DFT results

| compound | case | functional | remark | result |
|---|---|---|---|---|
| slab model of the tetragonal ZrO2 (101) surface (P42/nmc, free-standing, 5 cation layers) | indexed on a 3.6 × 3.6 × 5.2 Å cell, with 3 H2O taken up on each face per 45 Å² cell | one-shot HSE06 on r2SCAN+rVV10 orbitals and geometries | this method missed its lab check; sensitive to the arrangement of H; the k-mesh can miss a band edge | ionisation potential from the bulk valence band maximum averaged over the two faces 7.21 eV |
| unsupported 8-cation-layer Hf0.5Zr0.5O2 (011) slab cleaved from the monoclinic P21/c phase | Hf and Zr in alternate planes, 1×2 cell, bare | r2SCAN+rVV10 | not checked against measurements; the k-mesh can miss a band edge | IP (average of both sides) 6.29 eV; χ (mean of both faces) 2.09 eV; calculated E_gap (counting any surface states) 4.2 eV |
| unsupported 3-cation-layer HfO2 (101) slab cleaved from the monoclinic P21/c phase | bare | HSE06 on r2SCAN+rVV10 geometries | not checked against measurements; the film left that phase as it relaxed, and what it became depends on the search; the k-mesh can miss a band edge | IP (average of both sides) 8.53 eV; χ (mean of both faces) 3.02 eV; calculated E_gap (counting any surface states) 5.5 eV |